DFT (PBEsol) run on Al4Si (I4/m), (001) surface, 14.1 Å film finished: DOS within ~0.2 eV of E_F = 0.427 states/eV per atom
HSE06 hybrid DFT run on tetragonal ScNi2Cu4 (I4/mmm, no. 139), (101) facet, 7.4-Å-thick slab finished: DOS within ~0.2 eV of E_F = 0.389 states/eV per atom
HSE06 hybrid DFT run on YMn2B2 (I4/mmm), (100) surface, 3.4 Å film finished: DOS within ~0.2 eV of E_F = 0.400 states/eV per atom, spin polarisation in the vicinity of the Fermi level = 27.53 %, largest atomic spin magnetic moment = 3.731 Bohr magnetons
r2SCAN meta-GGA run on tetragonal BaIrPtGa2 (P4/nmm, no. 129) finished: DOS within ~0.2 eV of E_F = 0.419 states/eV per atom
HSEsol run on monoclinic Sn5Te6 (C2/m, no. 12), (110) facet, 18.6-Å-thick slab finished: DOS within ~0.2 eV of E_F = 0.449 states/eV per atom
r²SCAN+SOC run on tetragonal Y3PdAg2 (P4/mmm, no. 123) finished: DOS within ~0.2 eV of E_F = 0.673 states/eV per atom
r2SCAN meta-GGA run on BaGa5, (10-10)-cut slab, about 8 Å thick, with gold in place of the outermost gallium (remark: doubtful) finished: DOS within ~0.2 eV of E_F = 0.474 states/eV per atom
r²SCAN+SOC run on VMo2B2 (P4/mbm), (101) surface, 9.6 Å film finished: DOS within ~0.2 eV of E_F = 0.508 states/eV per atom
r²SCAN+rVV10 run on orthorhombic V5Cr (Cmmm, no. 65), (100) facet, 10.4-Å-thick slab finished: DOS within ~0.2 eV of E_F = 1.413 states/eV per atom
r2SCAN meta-GGA run on tetragonal Ag7Cu3 (P4mm, no. 99), (110) facet, 6.0-Å-thick slab (remark: doubtful) finished: DOS within ~0.2 eV of E_F = 0.286 states/eV per atom
DFT (PBEsol) run on rhombohedral SrLaTeSe (R3m, no. 160), (11-20) facet, 4.4-Å-thick slab finished: DOS within ~0.2 eV of E_F = 0.922 states/eV per atom
r2SCAN meta-GGA run on rhombohedral ZrInSeS (R3m, no. 160), (11-20) facet, 7.2-Å-thick slab finished: DOS within ~0.2 eV of E_F = 0.400 states/eV per atom
WC run on orthorhombic ordered Hf0.5Ti0.5N (Pmmn, no. 59), (010) facet, 4.4-Å-thick slab finished: DOS within ~0.2 eV of E_F = 0.458 states/eV per atom
HSE06 hybrid DFT run on Ru3Rh2CoAl6 (Immm), (001) surface, 6.3 Å film finished: DOS within ~0.2 eV of E_F = 0.328 states/eV per atom
HSE06 hybrid DFT run on Cu2Al, (001)-cut slab, ~8 Å slab cut parallel to the {0001} planes of the hexagonal parent structure finished: DOS within ~0.2 eV of E_F = 0.296 states/eV per atom
DFT (PBEsol) run on monoclinic Pd8Au2Te (C2/m, no. 12), (110) facet, 11.6-Å-thick slab finished: DOS within ~0.2 eV of E_F = 0.936 states/eV per atom